Mo2Sb2O11 [R-3m, no. 166]
functional: r2SCAN+rVV10
formation energy: -1.7 eV per atom

C15H9Br3N2O4S [P-1, no. 2]
functional: r2SCAN+rVV10
hole mass (at 12° from [101]): 2.4 m_e
hole mass (at 17° from [110]): 9.2 m_e
hole mass (at 21° from [1−1−1]): 18 m_e

CuMnGaS3 [Cm, no. 8]
functional: r2SCAN meta-GGA
elastic constant (C44): 35.7 GPa
elastic constant (C55): 30.4 GPa
elastic constant (C66): 19.3 GPa
elastic constant (C15): -3.6 GPa
elastic constant (C25): -8.7 GPa
elastic constant (C35): 12.1 GPa

Mg6IrAg5 [Immm]
functional: r2SCAN meta-GGA
interband ε2 (0.5 eV): 147
interband ε2 (0.75 eV): 65
interband ε2 (1 eV): 32
interband ε2 (1.25 eV): 20
interband ε2 (1.5 eV): 14
interband ε2 (2 eV): 12

TaMo3 [Imma, no. 74]
functional: r2SCAN meta-GGA
mean Bader basin volume (Ta): 15.2 Å³
mean Bader basin volume (Mo): 16.4 Å³

Sr3Ag2O5 [Immm, no. 71]
functional: r2SCAN meta-GGA
calculated band gap: 0.0 eV

WFe2Pt [I-4m2]
functional: r2SCAN meta-GGA
mean Bader basin volume (W): 14.3 Å³
mean Bader basin volume (Fe): 10.7 Å³
mean Bader basin volume (Pt): 18.2 Å³

Sr4BiO6 [R-3c, no. 167]
functional: r2SCAN meta-GGA
elastic constant (C11): 114 GPa
elastic constant (C12): 62.1 GPa
elastic constant (C13): 50.0 GPa
elastic constant (C33): 203 GPa
elastic constant (C44): 46.0 GPa
elastic constant (C14): 8.8 GPa

Rb2CoPdO4 [Amm2]
functional: r2SCAN+U shifted to the HSE06 gap
refractive index at long wavelengths: 2.02
electronic permittivity: 4.09
refractive index at 589 nm: 2.48
birefringence at long wavelengths: 0.839
birefringence at 589 nm: 1.745
onset of direct absorption at 1 per μm: 2.33 eV

ZnSnTeO6 [P-31c, no. 163]
functional: r2SCAN meta-GGA
field gradient Vzz (Zn): 0.34 ×10²¹ V/m²
field gradient's asymmetry (Zn): 0.00
quadrupole coupling size (Zn): 0.989 MHz
highest NQR line (Zn): 0.297 MHz
field gradient Vzz (Sn): 7.83 ×10²¹ V/m²
field gradient's asymmetry (Sn): 0.00

PtGeSb [P21/c, no. 14]
functional: r2SCAN meta-GGA
elastic constant (C44): 61.1 GPa
elastic constant (C55): 63.3 GPa
elastic constant (C66): 85.4 GPa
elastic constant (C15): 11.7 GPa
elastic constant (C25): -16.4 GPa
elastic constant (C35): -28.1 GPa

ordered Ga0.5Al0.5Sb [P-4m2, no. 115]
functional: r2SCAN+rVV10
gap slope with pressure: 41.9 meV/GPa
calculated gap slope with log volume: -2.38 eV
hydrostatic bulk modulus: 56.7 GPa